{"compound": "TiWTaC₃", "space_group": "Imm2", "method": "DFT (PBEsol)", "enthalpy of formation [eV atom⁻¹]": -0.57}
{"compound": "RuAsSe", "space_group": "P21/c", "method": "DFT (PBEsol)", "lowest zone-center optical phonon frequency (negative if imaginary) [cm^-1]": 115.0}
{"compound": "BN", "space_group": "F-43m", "measured": "cohesive energy 6.5 eV per atom (cubic, corrected for zero-point energy)", "method": "AFQMC", "atomization energy per atom [eV atom⁻¹]": 6.786}
{"compound": "ZrRuRh2B", "space_group": "P4/mmm", "method": "DFT (r2SCAN)", "electronic density of states near the Fermi level (within about 0.2 eV) [states/eV per atom]": 0.578, "orientationally averaged unscreened plasma frequency [eV]": 3.628, "free-carrier plasma energy in the ab plane [eV]": 3.204, "c-axis Drude plasma frequency [eV]": 4.354, "direction-averaged resistivity scaling figure of merit (ρ0λ) [10⁻¹⁶ Ω m²]": 13.48, "basal-plane resistivity scaling figure of merit (ρ0λ) [10⁻¹⁶ Ω m²]": 17.32}
{"compound": "RePt8", "space_group": "I4/mmm", "method": "GFN1-xTB (tight binding)", "mean atomic volume [Å³ per atom]": 17.3}
{"compound": "CsAgO₂", "space_group": "C2/c", "method": "AM05", "mean electronic dielectric constant ε∞": 3.767, "orientationally averaged refractive index in the long-wavelength limit": 1.941}
{"compound": "TaNb2Si2C5", "space_group": "P3m1", "method": "MS-PBEl", "enthalpy of formation [eV atom⁻¹]": 0.04}
{"compound": "CrTiWN₃", "space_group": "P3m1", "method": "TM", "mean atomic volume [Å³ per atom]": 9.4}
{"compound": "Sr2Sb2O5", "space_group": "C2/m", "method": "N12", "polycrystalline shear modulus in the Voigt-Reuss-Hill approximation [GPa]": 18.62, "Young's modulus E in the Hill approximation [GPa]": 48.50, "isotropic Poisson ratio (VRH)": 0.302, "polycrystalline longitudinal elastic wave velocity vl [km/s]": 3.564, "shear sound speed (polycrystalline) [km/s]": 1.897}
{"compound": "SrAgCuGe₂", "space_group": "I-4m2", "method": "PET-OMAD-S (machine-learned potential)", "polycrystalline shear modulus in the Voigt-Reuss-Hill approximation [GPa]": 38.09, "Young's modulus E in the Hill approximation [GPa]": 96.99, "elastic modulus C11 [GPa]": 127.4, "elastic modulus C12 [GPa]": 27.55, "elastic modulus C13 [GPa]": 51.54, "elastic modulus C33 [GPa]": 128.1}
{"compound": "Mg₅SSe₄", "space_group": "I4/mmm", "method": "BLYP", "calculated VBM–CBM gap [eV]": 1.98}
{"compound": "VMnAl₂", "space_group": "F-43m", "system": "uniaxial ε_[110] = -3%, ε⊥ = 0", "method": "hybrid DFT (HSE06)", "calculated VBM–CBM gap [eV]": 0.26}
{"compound": "AgIn₂AlF₆", "space_group": "Fm-3m", "method": "rMS-RPBEl", "remark": "doubtful", "directional harmonic mean hole mass ⟨1/mh*⟩⁻¹ [m_0]": 6.912}
{"compound": "LaCoNiAs2", "space_group": "F222", "method": "hybrid DFT (HSE06)", "calculated VBM–CBM gap [eV]": 0.00}
{"compound": "BeCd₃O₄", "space_group": "I-42m", "method": "hybrid DFT (HSE06)", "calculated VBM–CBM gap [eV]": 1.57}
{"compound": "InAl₅AsSb₅", "space_group": "P3m1", "system": "+1.5% (11-20) biaxial strain", "method": "DFT (PBEsol)", "calculated VBM–CBM gap [eV]": 0.31}